* Si(111) with a full layer of H, one on each top Si atom, etch step (*Si)SiI3 + H(g) → *Si• + SiHI3(g) (H• breaking the last Si-Si back bond), in-plane supercell area: 1.15 nm2: HSE06-D3(BJ)//r2SCAN+rVV10 with a CCSD(T) cluster correction (remark: not checked against measurements) adsorption energy before reaction (negative if bound) 0.01 eV, reaction energy (from the separated reactants to the separated products) -0.55 eV, reaction energy (from the separated reactants to the adsorbed products, before desorption) -1.14 eV, desorption energy of the gaseous product 0.59 eV
* silanol-terminated alpha-cristobalite SiO₂ (101) surface, 4.9 OH nm⁻², all single silanols, etch step (*O)3SiF + HF(g) → (*O)2SiF2 + *OH (HF breaking the Si-O back bond), in-plane supercell area: 1.63 nm2: r2SCAN+rVV10 (remark: not checked against measurements) adsorption energy before reaction (negative if bound) -0.67 eV, reaction energy (from the separated reactants to the product) 0.05 eV, reaction energy (from the separated reactants to the product, at the best site found) -0.47 eV
* H-terminated Si(001)-(2×1) except at the reaction site, reaction B2H6(g) → BH3* + BH3(g) (dissociative adsorption; one BH3 stays on the Si atom) at the two atoms of one dimer (bare Si and bare Ge), 2.36 nm² simulation cell: ωB97M-V//r2SCAN+rVV10 (remark: not checked against measurements) adsorption energy before reaction (negative if bound) -0.43 eV, reaction energy (from the separated reactants to the separated products) 0.60 eV, reaction energy (from the separated reactants to the separated products, at the best site found) 0.02 eV
* H-terminated Ge(001)-(2×1) except at the reaction site, reaction SiHCl3(g) → SiHCl2* + Cl* (dissociative adsorption) at the two atoms of one dimer (bare Ge and bare Ge), 2.56 nm² simulation cell: r2SCAN+rVV10 (remark: not checked against measurements) adsorption energy before reaction (negative if bound) -0.38 eV, reaction energy (from the separated reactants to the product) -1.65 eV
* β-phase Si₃N₄(0001) with surface group densities of 6.0 nm⁻² (NH₂) and 6.0 nm⁻² (NH), reaction N-BCl2* + NH3 → N-BCl(NH2)* + HCl (co-reactant's ligand exchange; following N-H* + BCl3 → N-BCl2* + HCl; the grafted B is bonded to one NH of the surface), 1.50 nm² simulation cell: HSE06-D3(BJ)//r2SCAN+rVV10 (remark: not checked against measurements) adsorption energy before reaction (negative if bound) -0.91 eV, reaction energy (from the separated reactants to the separated products) -0.03 eV, reaction energy (from the separated reactants to the adsorbed products, before desorption) -1.24 eV, desorption energy of the gaseous product 1.22 eV